detailed balance with unit sticking on rev-vdW-DF2 gives PH3 adsorbed on θ-CuAl2(001) with Al termination (remark: this method missed its lab check on binding energies) a log10 of the desorption rate constant in s⁻¹ at 200 °C of 10.3, a log10 of the desorption rate constant in s⁻¹ at 300 °C of 11.0 and a log10 of the desorption rate constant in s⁻¹ at 400 °C of 11.5.
detailed balance with unit sticking on r2SCAN+rVV10//rev-vdW-DF2 predicts that MoF6 adsorbed on Si-terminated Mo3Si(110) (remark: the same calculation in rev-vdW-DF2 missed its lab check on binding energies) has a log10 of the desorption rate constant in s⁻¹ at 200 °C of -11.7, a log10 of the desorption rate constant in s⁻¹ at 300 °C of -7.0 and a log10 of the desorption rate constant in s⁻¹ at 400 °C of -3.8.
detailed balance with unit sticking on r2SCAN+rVV10//rev-vdW-DF2 gives CH3CH(CH3)CH3 adspecies on the Si termination of tetragonal WSi2(112) (remark: the same calculation in rev-vdW-DF2 missed its lab check on binding energies) a log10 of the desorption rate constant in s⁻¹ at 200 °C of 11.5, a log10 of the desorption rate constant in s⁻¹ at 300 °C of 12.1 and a log10 of the desorption rate constant in s⁻¹ at 400 °C of 12.4.
detailed balance with unit sticking on RPBE//rev-vdW-DF2 predicts that Ir(CH2CHCH2)(CO)3 on Al/Ir-terminated IrAl(110) (remark: the same calculation in rev-vdW-DF2 missed its lab check on binding energies; some starts fell apart, so it may be short-lived) has a log10 of the desorption rate constant in s⁻¹ at 200 °C of 2.6, a log10 of the desorption rate constant in s⁻¹ at 300 °C of 5.6 and a log10 of the desorption rate constant in s⁻¹ at 400 °C of 7.7.
detailed balance with unit sticking on r2SCAN+rVV10//rev-vdW-DF2 predicts that MoF3 adsorbed on Mo(111) (remark: the same calculation in rev-vdW-DF2 missed its lab check on binding energies) has a log10 of the desorption rate constant in s⁻¹ at 200 °C of -48.2, a log10 of the desorption rate constant in s⁻¹ at 300 °C of -36.7 and a log10 of the desorption rate constant in s⁻¹ at 400 °C of -28.6.
detailed balance with unit sticking on r2SCAN+rVV10//rev-vdW-DF2 predicts that Al(Me-amd)(CH3)2 adsorbed on Ru(10-11) (Me-amd: N,N'-dimethylacetamidinate) (remark: the same calculation in rev-vdW-DF2 missed its lab check on binding energies; some starts fell apart, so it may be short-lived) has a log10 of the desorption rate constant in s⁻¹ at 200 °C of -16.1, a log10 of the desorption rate constant in s⁻¹ at 300 °C of -9.3 and a log10 of the desorption rate constant in s⁻¹ at 400 °C of -4.6.
detailed balance with unit sticking on r2SCAN+rVV10//rev-vdW-DF2 predicts that Si3H8 adsorbed on the Si-terminated NiSi2(111) surface (remark: the same calculation in rev-vdW-DF2 missed its lab check on binding energies) has a log10 of the desorption rate constant in s⁻¹ at 200 °C of 11.7, a log10 of the desorption rate constant in s⁻¹ at 300 °C of 12.4 and a log10 of the desorption rate constant in s⁻¹ at 400 °C of 12.9.
detailed balance with unit sticking on rev-vdW-DF2 gives H2O adsorbed on Ni/Si-terminated NiSi(010) (axes b < a < c) (remark: this method missed its lab check on binding energies) a log10 of the desorption rate constant in s⁻¹ at 200 °C of 9.9, a log10 of the desorption rate constant in s⁻¹ at 300 °C of 10.9 and a log10 of the desorption rate constant in s⁻¹ at 400 °C of 11.6.